Computed values

Ba2HfS4 (space group I4/mmm) | r2SCAN+rVV10 | formation enthalpy -2.3 eV/atom
KLuO2 (space group R-3m) | r2SCAN | formation enthalpy -3.0 eV/atom